Computed values

[DFT (PBEsol)] CoMnZrGe (F-43m, cubic): lowest optical-branch frequency at the BZ center (negative for an imaginary mode) = 198.8 cm^-1
[DFT (r2SCAN)] TaBiCa2O6 (R-3, rhombohedral): lowest optical-branch frequency at the BZ center (negative for an imaginary mode) = 74.81 cm^-1, one-third of the trace of the high-frequency dielectric tensor = 4.989, zero-frequency electronic refractive index (directional average) = 2.233, optical birefringence (extraordinary minus ordinary) = -0.036
[DFT (PBEsol)] Al3Ti (Pm-3m, cubic), lattice parameters set to TiRu3 values: lowest optical-branch frequency at the BZ center (negative for an imaginary mode) = 309.5 cm^-1
[DFT (r2SCAN)] AuRb2Br (Fm-3m, cubic): lowest optical-branch frequency at the BZ center (negative for an imaginary mode) = 55.13 cm^-1
[DFT (r2SCAN)] Li2KRbSe2 (P4mm, tetragonal): lowest optical-branch frequency at the BZ center (negative for an imaginary mode) = 77.38 cm^-1, one-third of the trace of the high-frequency dielectric tensor = 3.731, zero-frequency electronic refractive index (directional average) = 1.932, optical birefringence (extraordinary minus ordinary) = -0.043
[DFT (r2SCAN)] Ta2SrBa3O9 (P-3m1, trigonal), (0001) biaxial strain, ε = -1%: lowest optical-branch frequency at the BZ center (negative for an imaginary mode) = -86.54 cm^-1, one-third of the trace of the high-frequency dielectric tensor = 4.086, zero-frequency electronic refractive index (directional average) = 2.021, optical birefringence (extraordinary minus ordinary) = -0.056
[DFT (PBEsol)] NbTa2AsP2 (Amm2, orthorhombic), ε_[001] = -3%, uniaxial: lowest optical-branch frequency at the BZ center (negative for an imaginary mode) = 139.4 cm^-1
[DFT (LDA)] AlB2 (P6/mmm, hexagonal), ε_[11-20] = +2.4%, uniaxial: lowest optical-branch frequency at the BZ center (negative for an imaginary mode) = 272.7 cm^-1
[DFT (PBEsol)] Al3GaN2P2 (P3m1, trigonal): lowest optical-branch frequency at the BZ center (negative for an imaginary mode) = 73.35 cm^-1
[DFT (PBEsol)] HP3-SiS2: lowest optical-branch frequency at the BZ center (negative for an imaginary mode) = 114.8 cm^-1
[DFT (r2SCAN)] AgSrO2 (P4/mmm, tetragonal): lowest optical-branch frequency at the BZ center (negative for an imaginary mode) = 98.25 cm^-1
[EAM (force field)] Ag5Co (Cmmm, orthorhombic) (remark: not the ground state): lowest optical-branch frequency at the BZ center (negative for an imaginary mode) = 99.42 cm^-1